DFT (r2SCAN) run on BaLa9Al2N8 (P4mm) finished: elastic shear modulus = 45 GPa, Young's modulus E = 110 GPa
DFT (PBEsol) run on LaTi3VN5 (Pmmn) finished: elastic shear modulus = 126 GPa, Young's modulus E = 322 GPa